First-principles data

AgAu₃La₄ (Pm), Hf_La (site 4 of 4), on 1 of 16 sublattice sites | MS-B86bl | density of states within about 0.4 eV of the Fermi level: 0.851 states/eV per atom
Ba3Ge4 (Immm) | PBEsol | energy of formation: -0.61 eV per atom
Cu₂AgNi (R3m) | MACE-MPA-0 (machine-learned potential) | energy of formation: 0.13 eV per atom
Cr2Pd5Pt (I4/mmm) | MACE-MPA-0 (machine-learned potential) (remark: not the ground state) | energy of formation: -0.12 eV per atom
Ru2Co3Ni5Ag6 (P1) | HSE06 | density of states within about 0.4 eV of the Fermi level: 0.311 states/eV per atom | spin polarisation near the Fermi level: -24.28 % | largest spin moment on one atom: 2.233 μB
anti-B-sesquioxide-type Mg3N2 (C2/m), (001) surface, 10.6 Å film | HISS (remark: doubtful: it includes the strain energy of another functional's geometry) | surface energy: 2.46 J/m²
barium cuprate (P3₁21), Heᵢ⁰, cell size N_atoms = 36 | r2SCAN+D3(BJ) | density of states within about 0.4 eV of the Fermi level: 0.491 states/eV per atom
NiFe₅, (010)-oriented slab, parent-cubic {110} orientation, thickness of about 15 Å, with replacement of the outermost iron by manganese | HSE06 (remark: doubtful: the result may owe much to the strain of another method's geometry) | density of states within about 0.2 eV of the Fermi level: 0.344 states/eV per atom | spin polarisation near the Fermi level: -44.39 % | largest spin moment on one atom: 3.970 μB
CuAgLa₂ (P4/mmm), (1 1 0) facet, slab thickness = 10.5 Å | PBEsol | surface energy: 0.86 J/m²
Cu₄Au₂Pt₃ (C2/m), Cu_Pt⁰ (next to 3 Au, 6 Cu and 3 Pt), 36-atom host supercell, chemical potentials taken from the elemental phases | r2SCAN-L (remark: doubtful: it includes the strain energy of another functional's geometry) | defect formation energy: -0.18 eV
VTiCSi (Pmm2), Vac_C⁰, 32-atom host supercell, chemical potentials taken from the elemental phases | PET-OMAD-S (machine-learned potential) | defect formation energy: 1.26 eV
CdCsAs, (100)-oriented slab, ca. 9 Å thick, in the ordered crystal's own setting, outermost As sites occupied by P | HSE06 | ionization potential: 3.05 eV
Sn₂Pb₂SSe₃ (P4mm) | HLE16 | hole mass (harmonic mean over directions): 0.173 m_e
lithium zinc germanate (Pmn2₁) | PBEsol | calculated widest gap near the Fermi level: 3.125 eV | calculated gap between filled and empty levels: 3.125 eV
Sc3GaO6 (Cmc21), neutral O vacancy (site 3 of 4), 40-atom cell, from the pure elements | HSE06 | defect formation energy: 6.43 eV
Ga₄Zr₈CN₃ (P3̄m1), Ga_Zr⁰ (site 3 of 4), cell size N_atoms = 48 | MS-B86bl | density of states within about 0.4 eV of the Fermi level: 0.345 states/eV per atom